crystal	system	method	lowest Wiberg bond order from Cr to the ligand's amine N	maximum Wiberg bond index between Cr and ligand amine N	WBI(Cr–OH₂)
[Cr(C2H8N2)2(H2O)2]³⁺ in aqueous solution	octahedral, quartet, ligand bound by 4 amine N; ligand, in any protonation state: ethylenediamine	ωB97M-V/SMD//B3LYP-D4 with no outer waters	0.38	0.43	0.30